Calculated properties

initially bare amorphous HfO2, then modified (added HCl: 2.5 per nm²), recoil ejection of Hf from the surface, kick along the outward normal to the Hf atom, which has 5 Hf-O and 2 Hf-Cl bonds to the surface and lies 1.56 Å below the highest atom, 1.19 nm² cell at 0 K, one trajectory after a recoil of 19.06 eV, the departing fragment being the kicked atoms with any ligands that hung on them, less any that have broken away by r2SCAN molecular dynamics (remark: may be off, as the trajectory didn't conserve energy well; a learned potential made the glass) → local magnetic moment of the ejected fragment (atomic spheres) at 11.8 fs 0.00 μB, local magnetic moment of the ejected fragment (atomic spheres) at 23.8 fs 0.00 μB, local magnetic moment of the ejected fragment (atomic spheres) at 37.3 fs 0.00 μB, local magnetic moment of the ejected fragment (atomic spheres) at 52.3 fs 0.00 μB, local magnetic moment of the ejected fragment (atomic spheres) at 70.3 fs 0.00 μB, local magnetic moment of the ejected fragment (atomic spheres) at 95.8 fs 0.00 μB
a-SiO₂ with free OH (reconstructed) + 5.5 HF nm⁻², recoil ejection of SiF2 from the surface, 19.89 eV recoil of SiF₂ as a whole along the outward surface normal, 2 Si-O bonds to the surface, Si 2.10 Å below the highest atom, 1.45 nm² cell, 0 K, single trajectory, departing fragment = kicked atoms plus any ligands still attached, minus any atoms that broke away by r2SCAN molecular dynamics (remark: a learned potential made the glass) → local magnetic moment of the ejected fragment (atomic spheres) at 72.84 fs 0.22 μB, local magnetic moment of the ejected fragment (atomic spheres) at 95.34 fs 0.08 μB, local magnetic moment of the ejected fragment (atomic spheres) at 119.34 fs 0.03 μB, local magnetic moment of the ejected fragment (atomic spheres) at 152.34 fs 0.00 μB